Computed values

Formula & Space group & System & Method & Remark & Result \\
\hline
hexagonal ordered HfSb0.25As0.5P0.25 & P-6m2, hexagonal & In replacing Sb, 1 of 4 replaced & optB88-vdW & doubtful: it includes the strain energy of another functional's geometry & substitution energy 1.3 eV \\
tetragonal LaO4V & I41/a, tetragonal & neutral vacancy on the La sublattice, supercell size: 48 atoms & GGA-PBEsol & - & net spin moment of the cell 3 μB; largest spin moment on one atom 0.213 μB \\
tetragonal PuRu2Si2 & I4/mmm, tetragonal & La replacing Pu, 1 of 5 replaced & GGA-PBEsol & - & substitution energy -0.4 eV \\
La4Ag3Au & Pm & - & r²SCAN & - & density 7.887 g/cm³; mean distance to the nearest neighbour 3.094 Å; lattice constant a 5.966 Å; lattice constant b 4.938 Å; lattice constant c 7.692 Å; β of the conventional cell 90.15 ° \\